rhombohedral B12Cl12Cs2 [R-3, no. 148] by DFT (r2SCAN) → elastic constant C11 13.4 GPa, elastic constant C12 6.5 GPa, elastic constant C13 3.9 GPa, elastic constant C33 8.2 GPa, elastic constant C44 3.3 GPa, elastic constant C14 -0.9 GPa
Ta5Ni4P4 [I4/m] by DFT (r2SCAN) → elastic constant C11 383 GPa, elastic constant C12 162 GPa, elastic constant C13 173 GPa, elastic constant C33 394 GPa, elastic constant C44 142 GPa, elastic constant C66 120 GPa
rhombohedral Fe4V3 [R-3, no. 148] by DFT (r2SCAN) → elastic constant C11 265 GPa, elastic constant C12 63.4 GPa, elastic constant C13 58.3 GPa, elastic constant C33 266 GPa, elastic constant C44 93.6 GPa, elastic constant C14 -4.2 GPa
triclinic C14H14CdCl2N2O4 [P-1, no. 2] by r²SCAN+rVV10 → elastic constant C44 20.1 GPa, elastic constant C55 6.6 GPa, elastic constant C66 3.5 GPa, elastic constant C14 -4.2 GPa, elastic constant C15 -2.6 GPa, elastic constant C16 1.9 GPa
monoclinic C2N3Sc8 [C2/m, no. 12] by DFT (r2SCAN) → elastic constant C46 -11.1 GPa
orthorhombic F2FeO3W [Cmcm, no. 63] by r²SCAN+U → elastic constant C11 276 GPa, elastic constant C12 66.7 GPa, elastic constant C13 63.8 GPa, elastic constant C22 147 GPa, elastic constant C23 83.5 GPa, elastic constant C33 112 GPa
C16H12N2O4PbS [P-1] by r²SCAN+rVV10 → elastic constant C44 9.8 GPa, elastic constant C55 8.5 GPa, elastic constant C66 9.6 GPa, elastic constant C14 -0.7 GPa, elastic constant C15 0.6 GPa, elastic constant C16 2.3 GPa
Y2FeSi2 [C2/m] by DFT (r2SCAN) → elastic constant C11 161 GPa, elastic constant C12 59.4 GPa, elastic constant C13 39.7 GPa, elastic constant C22 187 GPa, elastic constant C23 51.2 GPa, elastic constant C33 192 GPa
triclinic KMnO4P [P-1, no. 2] by r²SCAN+U → elastic constant C24 6.5 GPa, elastic constant C25 -0.6 GPa, elastic constant C26 -1.8 GPa, elastic constant C34 3.7 GPa, elastic constant C35 -1.7 GPa, elastic constant C36 0.1 GPa
monoclinic H2O14PdS4 [P2_1/c, no. 14] by r²SCAN+rVV10 → elastic constant C44 16.5 GPa, elastic constant C55 10.2 GPa, elastic constant C66 19.1 GPa, elastic constant C15 3.5 GPa, elastic constant C25 6.3 GPa, elastic constant C35 -3.8 GPa
orthorhombic B4Ir3La2Ru2 [Fmmm, no. 69] by DFT (r2SCAN) → elastic constant C44 84.0 GPa, elastic constant C55 108 GPa, elastic constant C66 101 GPa
triclinic Ba2SSe3 [P1, no. 1] by r²SCAN+rVV10 → elastic constant C45 -1.5 GPa, elastic constant C46 0.4 GPa, elastic constant C56 -3.8 GPa
triclinic BiO8PPb4 [P-1, no. 2] by r²SCAN+rVV10 → elastic constant C24 0.9 GPa, elastic constant C25 2.1 GPa, elastic constant C26 0.1 GPa, elastic constant C34 1.1 GPa, elastic constant C35 2.9 GPa, elastic constant C36 -1.0 GPa
orthorhombic CoSSb [Pbca, no. 61] by DFT (r2SCAN) → elastic constant C44 70.4 GPa, elastic constant C55 85.2 GPa, elastic constant C66 83.1 GPa
monoclinic As3BrHg2 [C2/c, no. 15] by r²SCAN+rVV10 → elastic constant C44 20.5 GPa, elastic constant C55 22.1 GPa, elastic constant C66 38.1 GPa, elastic constant C15 -14.9 GPa, elastic constant C25 -7.7 GPa, elastic constant C35 -1.0 GPa
monoclinic GeO8S2 [C2/m, no. 12] by r²SCAN+rVV10 → elastic constant C44 10.7 GPa, elastic constant C55 20.7 GPa, elastic constant C66 9.6 GPa, elastic constant C15 -4.6 GPa, elastic constant C25 -1.8 GPa, elastic constant C35 -20.0 GPa
monoclinic As4Hf3Ni2Pd2 [Pm, no. 6] by DFT (r2SCAN) → elastic constant C44 66.2 GPa, elastic constant C55 59.1 GPa, elastic constant C66 74.2 GPa, elastic constant C15 0.3 GPa, elastic constant C25 0.3 GPa, elastic constant C35 -8.9 GPa
monoclinic Mo2Pt5Rh5 [C2/m, no. 12] by DFT (r2SCAN) → elastic constant C11 412 GPa, elastic constant C12 215 GPa, elastic constant C13 202 GPa, elastic constant C22 433 GPa, elastic constant C23 217 GPa, elastic constant C33 408 GPa
monoclinic CaO3P [P2_1/c, no. 14] by DFT (r2SCAN) → elastic constant C46 1.9 GPa
tetragonal Ni4Sn13Yb7 [P4/m, no. 83] by DFT (r2SCAN) → elastic constant C11 120 GPa, elastic constant C12 50.3 GPa, elastic constant C13 37.1 GPa, elastic constant C33 125 GPa, elastic constant C44 31.5 GPa, elastic constant C66 31.9 GPa
La2PtN2 [I4/mmm] by DFT (r2SCAN) → elastic constant C11 205 GPa, elastic constant C12 74.7 GPa, elastic constant C13 77.1 GPa, elastic constant C33 289 GPa, elastic constant C44 39.0 GPa, elastic constant C66 63.1 GPa
monoclinic AsMg2P3Sn2 [C2, no. 5] by r²SCAN+rVV10 → elastic constant C11 99.4 GPa, elastic constant C12 50.3 GPa, elastic constant C13 36.4 GPa, elastic constant C22 84.3 GPa, elastic constant C23 49.3 GPa, elastic constant C33 101 GPa
monoclinic O11P2W2 [P2_1/m, no. 11] by DFT (r2SCAN) → elastic constant C44 38.5 GPa, elastic constant C55 44.0 GPa, elastic constant C66 36.9 GPa, elastic constant C15 14.0 GPa, elastic constant C25 16.9 GPa, elastic constant C35 25.6 GPa
CsV2O5 [P21/c] by r²SCAN+U → elastic constant C11 26.6 GPa, elastic constant C12 21.6 GPa, elastic constant C13 10.2 GPa, elastic constant C22 86.1 GPa, elastic constant C23 27.5 GPa, elastic constant C33 70.4 GPa